DFT-HSE06 gives Li at the Ni position in HfNi4Au (space group F-43m) (1 out of 16) a substitution energy of 0.2 eV.

vdW-DF3-opt2 gives Sb at the Bi position (5-fold site) in SrPd2Bi2 (space group P-1) (1 out of 12) (remark: doubtful: it includes the strain energy of another functional's geometry) a substitution energy of -0.5 eV.